First-principles data

Mg2GeO4 in Fd-3m, Li on Mg's site by r2SCAN with HSE06 band edges (remark: further charges may be stable) -> acceptor ionization energy (0/-1) 1.64 eV, (0/-1) level's depth below the conduction band minimum 3.58 eV
hexagonal La2O3 in P-3m1, Sr on La's site next to Sr on La's site by r2SCAN (remark: the host may rearrange around Sr_La–Sr_La(+1); a lower state of Sr_La–Sr_La(+1) may be missing; the host may rearrange around Sr_La–Sr_La(0)) -> (+1/0) level relative to the valence band maximum -0.03 eV
Hf3O3N2 in Cm, Nb on Hf's site, site 2a at 0.73 0 0.88 by HSE06 (remark: further charges may be stable) -> (+1/0) level relative to the valence band maximum 3.17 eV, donor ionization energy (+1/0) 1.38 eV, acceptor ionization energy (0/-1) 3.52 eV, (0/-1) level's depth below the conduction band minimum 1.03 eV, (-1/-3) level relative to the valence band maximum 4.20 eV, (-1/-3) level's depth below the conduction band minimum 0.34 eV
m-zirconia, Nb–Sc defect pair (Nb_Zr–Sc_Zr) by r2SCAN -> acceptor ionization energy (0/-1) 3.44 eV, (-1/-2) level relative to the valence band maximum 3.90 eV
InSbS3 in Pnma, Sb on In's site by HSE06 (remark: further charges may be stable) -> (+2/0) level relative to the valence band maximum 0.93 eV, (+2/0) level's depth below the conduction band minimum 1.22 eV
Mg4ZrN4 in P-1, Li on Mg's site, site 2i at 0.24 1.0 0.08 by HSE06 (remark: further charges may be stable) -> acceptor ionization energy (0/-1) 0.61 eV, (0/-1) level's depth below the conduction band minimum 1.80 eV
beta-germanium diselenide in P2₁/c, No. 14, Se-on-Ge antisite (Se_Ge), reduced coordinates (0.16, 0.5, 0.3), position 4e by HSE06 (remark: further charges may be stable) -> (+2/0) level relative to the valence band maximum 0.69 eV, (+2/0) level's depth below the conduction band minimum 1.82 eV, (0/-2) level relative to the valence band maximum 1.95 eV, (0/-2) level's depth below the conduction band minimum 0.56 eV
thorium nitride fluoride in R3̄m, No. 166, Th interstitial (Thᵢ) by DD-RSH-CAM (remark: further charges may be stable) -> (+1/0) level relative to the valence band maximum 2.89 eV, donor ionization energy (+1/0) 1.04 eV
Ca₃AsCl₃ in Pm3̄m, No. 221, Li replacing Ca (Li_Ca) by r2SCAN+rVV10 with HSE06 band edges (remark: further charges may be stable) -> acceptor ionization energy (0/-1) 0.58 eV, (0/-1) level's depth below the conduction band minimum 2.15 eV
BaMg2P2 in P-3m1, interstitial Ba by HSE06 (remark: further charges may be stable) -> (+2/+1) level relative to the valence band maximum 1.68 eV, (+2/+1) level's depth below the conduction band minimum 0.11 eV, (+1/0) level relative to the valence band maximum 1.76 eV, donor ionization energy (+1/0) 0.03 eV
SrAgP in P6₃/mmc, No. 194, Si replacing P (Si_P) by r2SCAN with HSE06 band edges -> acceptor ionization energy (0/-1) 0.01 eV, (0/-1) level's depth below the conduction band minimum 0.88 eV
magnesium tetraphosphide in P2₁/c, No. 14, interstitial H (Hᵢ) by r2SCAN with HSE06 band edges (remark: further charges may be stable) -> (+1/-1) level relative to the valence band maximum 1.14 eV, (+1/-1) level's depth below the conduction band minimum 0.07 eV